DFT results

We ran DD-PBE0 on HSE06 geometries on B-site Cr (Cr_{B}) in c-BN (charge -2, spin 5/2, about Td symmetry, nucleus: B with 4 N at 1.55 to 1.57 Å, 4.41 Å from the atom with the most spin, mean of 12 alike) and found that its ¹¹B Fermi contact term A_iso is 0.20 MHz, its ¹¹B anisotropic hyperfine constant b (A∥ = a + 2b) is 0.24 MHz, its ¹¹B quadrupolar coupling constant CQ is -0.25 MHz and its net spin within the atom's Voronoi cell is 0.005 electrons.
When the Y–B complex (Y_{Al}–B_{Al}) in w-AlN (charge +1, spin 1/2, about Cs symmetry, nucleus: B with 3 N at 1.46 to 1.53 Å, part of the defect, 2.82 Å from the atom with the most spin) is calculated with r²SCAN on HSE06 geometries (remark: in a test radical the isotropic part was over 25% off the all-electron value), the ¹¹B Fermi contact term A_iso is 0.96 MHz and the ¹¹B anisotropic hyperfine constant b (A∥ = a + 2b) is 0.50 MHz.